r2SCAN run on RuSc2Si2(010) surface (C2/m, No. 12), top layer RuSc2Si2, then RuSc2Si2 finished: isotropic surface stress f (tensile positive) = 1.3 N/m
r2SCAN run on Al6Co(110) surface (Cmcm, No. 63), top layer Al, then 2 Al finished: isotropic surface stress f (tensile positive) = 3.4 N/m
r2SCAN run on BaCrS2 (P4/nmm), (101) surface, ending in Ba over S finished: isotropic surface stress f (tensile positive) = -1.0 N/m
r2SCAN run on CsFSA(001) surface (P2_1/c, No. 14), top layer F, then O finished: isotropic surface stress f (tensile positive) = 0.1 N/m
r2SCAN run on MnSmSi(103) surface (P4/nmm, No. 129), top layer Si, then Sm, Mn and Si finished: isotropic surface stress f (tensile positive) = 1.1 N/m
r2SCAN run on alpha-elemental tin(110) surface, top layer a half-occupied layer of Sn, then Sn finished: isotropic surface stress f (tensile positive) = -0.1 N/m
r2SCAN run on NiMgGe(001) surface (Pnma, No. 62), top layer Mg, then Ge finished: isotropic surface stress f (tensile positive) = 1.0 N/m
r2SCAN run on CdZn4Se5 (I-4m2), (001) surface, ending in half a plane of Cd over Se finished: isotropic surface stress f (tensile positive) = -0.1 N/m
r2SCAN run on Ni3Fe(10-11) surface (P6_3/mmc, No. 194), top layer 2 Ni, then FeNi finished: isotropic surface stress f (tensile positive) = 2.1 N/m
r2SCAN run on Pd5Ti3(110) surface (P4/mmm, No. 123), top layer Pd5Ti3, then Pd5Ti3 finished: isotropic surface stress f (tensile positive) = 1.3 N/m
r2SCAN run on CuZrHfSi4(010) surface (Cmcm, No. 63), top layer Si, then Hf finished: isotropic surface stress f (tensile positive) = 0.6 N/m
r2SCAN run on CuCaAs(10-11) surface (P6_3/mmc, No. 194), top layer a half-occupied layer of Ca, then Cu finished: isotropic surface stress f (tensile positive) = -0.2 N/m
r2SCAN run on D022 NbAl3 (I4/mmm), (112) surface, ending in NbAl3 over NbAl3 finished: isotropic surface stress f (tensile positive) = 2.2 N/m
r2SCAN run on Ba3LaPt2O9 (C2/c), (001) surface, ending in half a plane of BaO over O finished: isotropic surface stress f (tensile positive) = -1.4 N/m
r2SCAN run on ceria (CeO2) (Fm-3m), (331) surface, ending in O over Ce finished: isotropic surface stress f (tensile positive) = 1.9 N/m
r2SCAN run on ScCo2 (Fd-3m), (110) surface, ending in half a plane of Co over ScCo finished: isotropic surface stress f (tensile positive) = 0.9 N/m
r2SCAN run on RhLaAsN(102) surface (P4/nmm, No. 129), top layer a half-occupied layer of N, then Rh finished: isotropic surface stress f (tensile positive) = -0.5 N/m
r2SCAN+rVV10 run on InLaBa2Se4(001) surface (P2/m, No. 10), top layer a half-occupied layer of BaIn, then 2 Se finished: isotropic surface stress f (tensile positive) = 0.0 N/m
r2SCAN run on GaFeMn(001) surface (Pnma, No. 62), top layer Mn, then Ga finished: isotropic surface stress f (tensile positive) = 2.1 N/m
r2SCAN run on CaGe(001) surface (Cmcm, No. 63), top layer a half-occupied layer of CaGe, then CaGe finished: isotropic surface stress f (tensile positive) = 1.3 N/m
r2SCAN+rVV10 run on Bi4Al2Sr3(110) surface (C2/c, No. 15), top layer a half-occupied layer of Sr, then Bi finished: isotropic surface stress f (tensile positive) = 0.2 N/m
r2SCAN run on GaCu2Ca2(001) surface (Immm, No. 71), top layer Ca, then Cu2Ga finished: isotropic surface stress f (tensile positive) = 1.2 N/m
r2SCAN run on TmRuB2 (Pnma), (100) surface, ending in Ru over 2 B finished: isotropic surface stress f (tensile positive) = 0.3 N/m
r2SCAN run on RhFeLaGe2(001) surface (I-4m2, No. 119), top layer a half-occupied layer of La, then Ge finished: isotropic surface stress f (tensile positive) = 0.1 N/m
r2SCAN run on Co3Ge2(10-11) surface (R-3m, No. 166), top layer CoGe, then Ge finished: isotropic surface stress f (tensile positive) = 2.0 N/m
r2SCAN run on AuMg3(10-10) surface (P-3c1, No. 165), top layer Mg, then MgAu finished: isotropic surface stress f (tensile positive) = 0.8 N/m
r2SCAN run on RuNiY2(100) surface (P4/mmm, No. 123), top layer a half-occupied layer of NiRu, then 2 Y finished: isotropic surface stress f (tensile positive) = -0.3 N/m
r2SCAN+rVV10 run on GaInCu2Te4(001) surface (I-42m, No. 121), top layer a half-occupied layer of Cu, then 2 Te finished: isotropic surface stress f (tensile positive) = 0.1 N/m
r2SCAN run on CaCu5-type Ni5Yb(10-11) surface, top layer a half-occupied layer of Ni, then Ni and YbNi2 finished: isotropic surface stress f (tensile positive) = 0.9 N/m
r2SCAN+rVV10 run on Sn4Te3Se(010) surface (Cmmm, No. 65), top layer a half-occupied layer of Sn2Te2, then Sn2TeSe finished: isotropic surface stress f (tensile positive) = 0.4 N/m
r2SCAN run on V2FeGe (Ama2), (100) surface, ending in half a plane of V over VFeGe finished: isotropic surface stress f (tensile positive) = 1.5 N/m
r2SCAN run on Ag2SiS3(010) surface (Cc, No. 9), top layer S, then SiS finished: isotropic surface stress f (tensile positive) = 0.7 N/m